DFT results

LAK on r²SCAN geometries run on amorphous InGaZnO4 (cooled at 270 K/ps), O atom (bonded to 1 In, 1 Ga and 1 Zn; 3.79 Å from the defect) at interstitial H (charge +1; as a hydroxyl; nearest metals Zn at 2.5 Å, In at 2.8 Å, In at 2.8 Å, Ga at 3.0 Å and In at 3.1 Å) (remark: such values missed their lab check; a learned potential made the glass) finished: quadrupole coupling C_Q of ¹⁷O = 4.15 MHz
PBEsol on HSE06 geometries run on cubic yttrium(III) oxide, yttrium vacancy (V_Y), charge -2, spin 1/2, on the Y site with 6 O at a mean 2.28 Å, about C1 symmetry, nucleus: Y with 6 O at 2.23 to 2.32 Å, 2.3 Å from the atom with the most spin (remark: this charge is never the stable one; the isotropic part lacks core polarization) finished: isotropic ⁸⁹Y hyperfine coupling a = 5.43 MHz, axial ⁸⁹Y hyperfine coupling b (A∥ = a + 2b) = -0.42 MHz
r²SCAN with HSE06 band edges run on ordered Hf0.5Zr0.5O2 (P21), chromium on the hafnium site (Cr_Hf), ordered alloy, at the chemical-potential limit that minimizes the defect formation energy, μ_Cr = -4.49 eV and μ_Hf = -9.21 eV referenced to the elements (remark: not checked against measurements) finished: formation energy with Fermi level at valence band top (charge +2) = -0.99 eV, formation energy with Fermi level at valence band top (charge +1) = -0.10 eV, formation energy with Fermi level at valence band top (charge 0) = 1.36 eV, formation energy with Fermi level at valence band top (charge -1) = 3.38 eV, formation energy with Fermi level at valence band top (charge -2) = 7.82 eV, formation energy with Fermi level in mid gap = 0.52 eV
rev-vdW-DF2//r²SCAN+rVV10 run on α-cristobalite SiO2(101) terminated by 4.9 non-geminal single silanol groups per nm², reaction O-WF5* + NH3 → O-WF4(NH2)* + HF (co-reactant's ligand exchange; following O-H* + WF6 → O-WF5* + HF; the grafted W is bonded to one O of the surface), 1.63 nm² surface cell (remark: r2SCAN+rVV10 missed its lab check on barriers; a higher saddle may lie on the way; a lower path may exist; other bonds change too) finished: overall barrier (largest rise from any state to a later one, desorption included) = 1.12 eV
DD-RSH-CAM run on sinoite (disilicon dinitride oxide), iron on the silicon site (Fe_Si) (remark: less sure for a partly filled d or f shell; the host's gap may be too wide; this method missed its lab check) finished: transition level above valence band (+1/0) = 1.22 eV, transition level below conduction band (+1/0) = 6.88 eV, transition level above valence band (0/-1) = 1.85 eV, transition level below conduction band (0/-1) = 6.26 eV, transition level above valence band (-1/-2) = 6.05 eV, transition level below conduction band (-1/-2) = 2.05 eV
hybrid DFT (HSE06) run on missing O atom with N added, near the boundary of amorphous Al2O3 on amorphous InGaZn4O7, z = 0.1 Å into amorphous Al2O3, with z = 0 at interface 1 (remark: one site in one model; a nearby site is lower; a lower state of another sort isn't counted; a lower structure may be missing; not checked against measurements) finished: binding energy (positive if bound) relative to a free N atom (Fermi level at the CBM of amorphous InGaZn4O7) = 5.32 eV
harmonic transition-state theory on rev-vdW-DF2 run on the reaction HCOOH* → HCOO* + H* on Mo(110) precovered with 5.3 Cl per nm², 1.12 nm² cell (remark: this method missed its lab check on clean surfaces' barriers; the layer rearranges into a higher form than its reference, and a lower one may exist; the barrier may be too high, as the path starts above the reactants' lowest state) finished: log10 of the forward rate constant in s⁻¹ (200 °C) = 9.5, log10 of the forward rate constant in s⁻¹ (300 °C) = 10.3, log10 of the forward rate constant in s⁻¹ (400 °C) = 10.9, log10 of the backward rate constant in s⁻¹ (300 °C, per site at unit coverages) = -1.7
RPBE//rev-vdW-DF2 run on reaction WH2(Cp)* → WH(Cp)* + H* on W(110) (remark: this method puts whole depositions too far uphill) finished: reaction energy (each species adsorbed separately) = -0.09 eV
harmonic transition-state theory on RPBE//rev-vdW-DF2 run on MoSi2(112) surface reaction MoF6* → MoF5* + F* (tetragonal structure, Si-terminated slab, 16.9 at./nm² of preadsorbed Si), surface cell area 1.24 nm² (remark: the surface itself rearranges; the layer rearranges into a lower form than its reference; an adsorbed state may be short-lived; a ligand has nearly left the adsorbed molecule; the layer has a lower arrangement that the search missed; counts from the reactant's rearranged layer; only an estimate, as no saddle converged; further bonds break past the saddle) finished: log10 of the backward rate constant in s⁻¹ (300 °C, per site at unit coverages) = 10.8
rev-vdW-DF2 run on SiH3 adsorbate on a NiSi(111) slab with Ni/Si termination and 1.3 preadsorbed C5H5 per nm², surface cell area 1.54 nm² (remark: this method missed its lab check on clean surfaces) finished: formation energy (against SiH4(g) and H2(g)) = -0.91 eV
r²SCAN with semicore states run on amorphous In-Ga-Zn-O (In:Ga:Zn = 2:2:1), O atom (bonded to 1 In, 1 Ga and 2 Zn at 1.91 to 2.34 Å), quenched, defect-free, sample ID 5 (remark: such values missed their lab check; a learned potential made the glass) finished: quadrupole coupling C_Q of ¹⁷O = -1.86 MHz
hybrid DFT (HSE06) run on As_2O≡Ga• near Al2O3 on cation-terminated In0.5Ga0.5As(001), 0.5 Å into the In0.5Ga0.5As from interface 1, the upper cation-terminated (001) face of In0.5Ga0.5As against Al2O3, total charge +1, reaction: Ga-H + H in a bond of the channel → bare Ga + H2 (remark: one path at one site in one model; the bonds that change differ from those named; the products have a lower arrangement; not checked against measurements) finished: reverse barrier = 1.09 eV
r²SCAN+rVV10//rev-vdW-DF2 run on RuO adsorbed on CO-precovered Ru(0001) with 3.9 CO per nm², surface cell area 1.02 nm² (remark: the same calculation in rev-vdW-DF2 missed its lab check on clean surfaces) finished: formation energy (against Ru(s), H2O(g) and H2(g)) = 1.23 eV, change in adsorption energy from the clean surface (positive if weaker) = -0.08 eV
r²SCAN+rVV10 run on Ca-doped antipolar orthorhombic Pbca HfO2 with 3.12% Ca on the cation sites and 1.56% charge-compensating O vacancies on the O sites, polar-phase (001) in-plane lattice, ε∥ = -2%, this phase in its lowest-energy epitaxial orientation, single quasirandom Hf31CaO63 supercell finished: effective coordination number of Ca = 6.0, mean bond length of Ca = 2.300 Å, effective coordination number of Hf = 6.7, mean bond length of Hf = 2.129 Å, effective coordination number of O = 3.4, mean bond length of O = 2.130 Å
ωB97M-V/SMD//B3LYP-D4 run on aqueous Ge(OGeH3)(OH)2-OGeH3 + HF reaction (Ge–O cleavage, GeO2 cluster model), 3 extra explicit H2O, [etchant] = 1 M, associative pathway (remark: this method missed its lab check) finished: electronic energy of the reactant complex relative to the separated reactants = -41.1 kJ/mol, electronic energy of the first transition state relative to the separated reactants (Ge-F forms and 2 H transfers) = -24.9 kJ/mol, electronic energy of the first intermediate relative to the separated reactants (adduct) = -47.4 kJ/mol, electronic energy of the second transition state relative to the separated reactants (H transfer) = -42.1 kJ/mol, electronic energy of the second intermediate relative to the separated reactants (adduct) = -61.5 kJ/mol, electronic energy of the third transition state relative to the separated reactants (Ge-O breaks) = -38.8 kJ/mol
PBE0-D3(BJ)/SMD//B3LYP-D4 run on Si-N hydrolysis step in acidic wet etching of SiCN (modeled by the Si(OH)3-N(CH3)2 cluster) with aqueous H3O⁺, 3 additional explicit waters, etchant concentration 1 mol/L, associative mechanism, alternative to the lowest-energy path located (remark: this method missed its lab check; ωB97M-V's Si-N barriers are far below those from measured etch rates) finished: Gibbs energy barrier at 25 °C (largest rise from the reactants or any minimum reached first) = 37.9 kJ/mol
PBE0-D3(BJ)//ωB97X-D3(BJ) run on gas-phase dissociative electron attachment e⁻ + AlPhCl → AlCl⁻ + Ph (remark: not checked against measurements) finished: thermochemical threshold energy at 0 K = 1.70 eV
one-shot HSE06 on r²SCAN+rVV10 orbitals and geometries run on a free-standing (110) film of 10 cation layers cut from zinc blende (F-43m) GaN, indexed on a 4.5 × 4.5 × 4.5 Å cell, bare (remark: not checked against measurements; the k-mesh can miss a band edge) finished: ionisation energy (mean of both faces) = 6.56 eV, electron affinity (mean of both faces) = 3.78 eV, calculated band gap (counting any surface states) = 2.78 eV
ωB97M-V//r²SCAN+rVV10 with a CCSD(T) cluster correction run on Si(100)-(2×1)-H with singly H-terminated dimer atoms, reaction Si-H* + B2H6 → Si-B2H5* + H2 (ligand exchange on a hydrogen-ended surface), 1.18 nm² surface cell (remark: not checked against measurements; other bonds change too) finished: activation barrier (from the adsorbed state) = 1.56 eV, transition-state energy (relative to the separated reactants) = 1.30 eV, reverse barrier (from the adsorbed products) = 1.36 eV, overall barrier (largest rise from any state to a later one, desorption included) = 1.60 eV
DFT (r2SCAN) run on N at the Σ5 (310)[001] symmetric tilt grain boundary in fcc Ir, one solute atom per 0.94 nm² (remark: this method missed its lab check) finished: segregation energy from an interstitial site in bulk Ir (negative if bound) (most stable site) = -1.53 eV
r²SCAN+rVV10//rev-vdW-DF2 run on TiSi2(s) formation via TiI4(g) + 4/3 Si3H8(g) → TiSi2(s) + 2 SiI2(g) + 16/3 H2(g) (remark: this method missed its lab check, putting depositions too far uphill) finished: electronic reaction energy = 2.85 eV, reaction free energy with each gas at 1 bar (200 °C) = -0.10 eV, reaction free energy with each gas at 1 bar (300 °C) = -0.65 eV, reaction free energy with each gas at 1 bar (400 °C) = -1.20 eV
DFT (r2SCAN) run on amorphous In-Ga mixed oxide with a molar In-to-Ga ratio of 1:1, O atom (bonded to 3 Ga; 3.05 Å from the defect) at interstitial H (charge -1; as a hydroxyl; nearest metals Ga at 2.5 Å, Ga at 2.5 Å, Ga at 2.5 Å, In at 2.5 Å and Ga at 3.1 Å) (remark: such values missed their lab check; a learned potential made the glass; metals trap two of the electrons, and in HSE06 such forms are almost never as stable as charge +1; includes a lasting rearrangement of the glass) finished: quadrupole coupling C_Q of ¹⁷O = 2.39 MHz, field-gradient asymmetry η = 0.65
binary-encounter-Bethe (BEB) theory on Hartree-Fock orbitals with an ωB97M-V threshold run on gaseous NbOCl2, name: dichlorooxoniobium (remark: not checked against measurements; Hartree-Fock's electronic state may differ from DFT's) finished: total electron-impact ionization cross section at 70 eV = 10.9 Å², total electron-impact ionization cross section at 100 eV = 10.8 Å², total electron-impact ionization cross section at 200 eV = 8.70 Å², total electron-impact ionization cross section at 500 eV = 5.18 Å², total electron-impact ionization cross section at 1000 eV = 3.15 Å²
r²SCAN ΔSCF on r²SCAN+rVV10 geometries run on amine-functionalized monoclinic HfO2(001) bearing 3.8 bridging NH2 and 3.8 bridging OH groups per square nanometer, surface O atom (bonded to H and 2 Hf, and to Hf of the adsorbate; donating an H bond to O; 0.9 Å below the adsorbate-free surface's top heavy atom) beside the adsorbed product of the step N-H* + Hf(NMe2)4 → N-Hf(NMe2)3* + HNMe2, areal coverage of 0.95 per square nanometer (remark: its lab check passed, but had no case like this; the surface is metastable, as it has a lower form; the product may have lower forms) finished: core-level O 1s binding energy (from the vacuum level of the adsorbate-free surface, calibrated to one measured line) = 536.01 eV, core-level O 1s binding-energy shift (relative to the substrate's own line) = 1.30 eV, initial-state part of the O 1s shift (relative to the substrate's own line) = 0.63 eV, final-state (screening) part of the O 1s shift (relative to the substrate's own line) = 0.67 eV
DFT (r2SCAN) run on the bcc V(110) / bcc Mo(110) junction, listed from the bottom up, strained by up to 2.8%, close-packed rows parallel (remark: an idealized interface) finished: interlayer spacing (between the lower V and the upper Mo) = 2.15 Å, shortest V-Mo distance (between the lower V and the upper Mo) = 2.64 Å
binary-encounter-Bethe (BEB) theory on Hartree-Fock orbitals with an ωB97M-V threshold run on gaseous GaH3(C2H4), name: (ethylene)trihydridogallium (remark: not checked against measurements) finished: electron-impact ionization rate coefficient (Maxwellian electrons, kT = 2 eV) = 2.7e-16 m³/s, electron-impact ionization rate coefficient (Maxwellian electrons, kT = 3 eV) = 2.2e-15 m³/s, electron-impact ionization rate coefficient (Maxwellian electrons, kT = 5 eV) = 1.4e-14 m³/s, electron-impact ionization rate coefficient (Maxwellian electrons, kT = 10 eV) = 6.9e-14 m³/s
ωB97M-V/C-PCM//B3LYP-D4 run on aqueous cleavage of the Si-O bond of Si(OSi(OH)3)(OH)2-OSi(OH)3 (a cluster model of SiO2) by HF with H3O⁺, 3 more waters included explicitly, 1 mol dm⁻³ etchant with its components already associated, proceeds associatively (remark: this method missed its lab check) finished: Gibbs energy of the reactant complex relative to the separated reactants (25 °C) = 18.4 kJ/mol, Gibbs energy of the first transition state relative to the separated reactants (Si-F forms and H transfer, 25 °C) = 58.5 kJ/mol, Gibbs energy of the first intermediate relative to the separated reactants (adduct, 25 °C) = 17.3 kJ/mol, Gibbs energy of the second intermediate relative to the separated reactants (adduct, 25 °C) = 47.9 kJ/mol, Gibbs energy of the third intermediate relative to the separated reactants (adduct, 25 °C) = 34.9 kJ/mol, Gibbs energy of the fourth transition state relative to the separated reactants (Si-O breaks, 25 °C) = 34.0 kJ/mol
HSE06 + one-dimensional multiphonon theory run on 4H-carborundum (P63mc), vanadium on the silicon site, Si_k site, net magnetic moment 0 μB when the charge is +1 and 1 μB when it is 0 (remark: from an extrapolated curve; other routes probably dominate; such values missed their lab check badly, and real capture can be far faster) finished: direct multiphonon capture cross-section at 300 K (electron capture at charge +1) = 3e-23 cm², direct multiphonon capture cross-section at 150 K (electron capture at charge +1) = 3.8e-23 cm², direct multiphonon capture cross-section at 450 K (electron capture at charge +1) = 5.6e-23 cm², direct multiphonon capture coefficient at 300 K (electron capture at charge +1) = 5.9e-16 cm³/s, activation energy of the capture cross-section near 300 K (electron capture at charge +1) = 0.02 eV
LAK + Landauer transport run on Si in fcc Al (at the Σ3 (112)[1-10] STGB), substitutional at Al site, 2.56 solute atoms/nm² (remark: the same calculation in r2SCAN missed its lab check on pure metals' clean boundaries; the solute changed the boundary's structure; may not be converged) finished: specific resistance added to the clean boundary's = -0.014 fΩ m², specific resistance = 0.336 fΩ m², mean electron reflection probability = 31.8 %, Landauer conductance per area = 0.9456 ×10¹⁵ S/m²
PBEsol ΔSCF on r²SCAN+rVV10 geometries run on bare TiN(100), O atom (bonded to S, and to Ti of the surface) of intact adsorbed MeSO3H, coverage 0.86 per nm² (remark: its lab check passed, but had no case like this; at best metastable, as a reacted form is lower) finished: core-level O 1s binding energy (from the Fermi level, calibrated to one measured line) = 534.00 eV
scalar-relativistic r²SCAN run on isolated B⁰–Pd⁰ atom pair, lowest electronic state found, unrestricted calculation finished: expectation value of S² (1.5 Å apart) = 0.76
hybrid DFT (HSE06) run on interstitial H atom in the vicinity of the a-HfO2/a-InGaZn4O7 interface, d = 2.7 Å from interface 1 into a-HfO2, bonding: 1 O (q = +1), 1 Ga + 1 Zn (q = -1) (remark: one site in one model; one charge is only metastable; its depth differs with its charge; this method missed its lab check) finished: transition level above valence band of amorphous InGaZn4O7 (+1/-1) = 3.51 eV, transition level below conduction band of amorphous InGaZn4O7 (+1/-1) = -1.04 eV, transition level above valence band of amorphous HfO2 (+1/-1) = 3.30 eV, transition level below conduction band of amorphous HfO2 (+1/-1) = 2.26 eV